compound, space group, system, method, remark, result
fcc Ca, Fm-3m, +1.5% uniaxial strain along [111], PBEsol, -, "density of states within about 0.2 eV of the Fermi level 1.241 states/eV per atom; mean Fermi velocity 3.607 10⁵ m/s; Drude plasma energy (mean over directions) 4.124 eV; Drude plasma energy (in the basal plane) 4.142 eV; Drude plasma energy (along c) 4.088 eV; resistivity times mean free path, ρλ (mean over directions) 11.89 10⁻¹⁶ Ω m²"
SrCaPdGa, Amm2, -, PBEsol, -, "density of states within about 0.2 eV of the Fermi level 0.623 states/eV per atom; mean Fermi velocity 4.396 10⁵ m/s; shear modulus (Hill average) 16.80 GPa; Young's modulus (Hill average) 43.43 GPa; Drude plasma energy (mean over directions) 3.950 eV; resistivity times mean free path, ρλ (mean over directions) 17.33 10⁻¹⁶ Ω m²"
Pd2YGe2, I4/mmm, [100] axis strained uniaxially by +1%, GAM, -, "density of states within about 0.2 eV of the Fermi level 0.559 states/eV per atom; energy relative to the unstrained cell 0.446 meV/atom; uniaxial stress, positive in tension 0.763 GPa"
InAuNi2, P4/mmm, -, LAK, doubtful, density of states within about 0.2 eV of the Fermi level 0.351 states/eV per atom; mean Fermi velocity 3.319 10⁵ m/s
MoLaRa2O6, Fm-3m, -, SCAN+rVV10, -, density of states within about 0.2 eV of the Fermi level 0.401 states/eV per atom
Sn2PdAg, P4/mmm, with the lattice vectors of AgInSn2, LDA, -, density of states within about 0.2 eV of the Fermi level 0.449 states/eV per atom; mean Fermi velocity 7.306 10⁵ m/s
ZnIrBa2O6, Fm-3m, -2% equibiaxial strain in (001), PBEsol+SOC, not the ground state, "density of states within about 0.2 eV of the Fermi level 0.534 states/eV per atom; largest spin moment on one atom 0.699 μB; largest orbital moment on one atom, in size 0.059 μB"
PtRu, Pm-3m, with the lattice vectors of RuAl, mBEEF, -, density of states within about 0.2 eV of the Fermi level 1.145 states/eV per atom; mean Fermi velocity 4.821 10⁵ m/s
TaSnTiSe6, P3m1, +1% equibiaxial strain in (10-10), r2SCAN+D3(BJ), -, "density of states within about 0.2 eV of the Fermi level 0.331 states/eV per atom; energy relative to the unstrained cell 1.220 meV/atom; mean in-plane stress, positive in tension 0.822 GPa"
Nb2GeC MAX phase, P63/mmc, -, LDA, -, density of states within about 0.2 eV of the Fermi level 0.377 states/eV per atom
AuNb7, P4/mmm, -, rev-vdW-DF2, -, density of states within about 0.2 eV of the Fermi level 0.918 states/eV per atom
GaCaP, P4/nmm, -, MS-B86bl, -, density of states within about 0.2 eV of the Fermi level 0.218 states/eV per atom
epsilon-TiO, -, -1.6% equibiaxial strain in (10-10), rSCAN, -, density of states within about 0.2 eV of the Fermi level 0.112 states/eV per atom
AgSbSe, Pmn21, -, PBEsol, -, "density of states within about 0.2 eV of the Fermi level 0.342 states/eV per atom; shear modulus (Hill average) 11.39 GPa; Young's modulus (Hill average) 32.30 GPa; Drude plasma energy (mean over directions) 3.686 eV; resistivity times mean free path, ρλ (mean over directions) 22.79 10⁻¹⁶ Ω m²; Poisson's ratio (Hill average) 0.418"
MoAs2, C2/m, -1.6% biaxial strain in the (001) plane, HSE06, -, "density of states within about 0.2 eV of the Fermi level 0.137 states/eV per atom; energy relative to the unstrained cell 9.479 meV/atom; mean in-plane stress, positive in tension -5.960 GPa"
Pd2VTaSi4, P4/mmm, -, LAK, -, density of states within about 0.2 eV of the Fermi level 0.476 states/eV per atom